Calculated properties

cubic magnesium oxide (Fm-3m), (110) surface, film 11.9 angstroms in thickness by DFT-PBE => E_surf 2.14 J/m2 [experimental value: MgO (Fm-3m): mean surface energy 1 J/m² (298 K)]
ZrSn3S8 (R-3m) by PBE0 => calculated maximum gap around the Fermi energy 2.321 eV, calculated ε(lowest unoccupied) − ε(highest occupied) 2.321 eV
2H-tin disulfide (P-3m1), two-dimensional (2D) nanosheet, 2-layer stack by optB88-vdW => IP 6.83 eV [experimental value: SnS2 (P-3m1): ionisation energy 6.54 eV]
monoclinic CuNi (C2/m) by DFT-PBEsol => DOS near E_F (about ±0.2 eV) 0.978 states/eV per atom, spin polarization ratio near the Fermi energy -32.83 %, maximum local spin moment 0.214 Bohr magnetons
CdHg5Se3S3 (Pm) by Stillinger-Weber (force field) => atomic volume 26.5 Å³/atom
monoclinic Bi2Sb2Se3Te3 (C2/m) by PBE+D3(BJ) => average interlayer distance d 9.671 Å
MoBiN3, carbon-on-nitrogen substitution (1-fold site) in a sheet, C doping level: 6.67% by DFT-PBEsol (remark: doubtful) => work function 7.83 eV
monoclinic aluminum monoselenide (C2/m) by r²SCAN+D4 => atomic volume 26.7 Å³/atom